{"formula": "AgBiCl6Rb2", "sg": "I4/m", "case": "(100) facet, 7.3 Å film", "xc": "r2SCAN", "electron affinity [eV]": 3.46}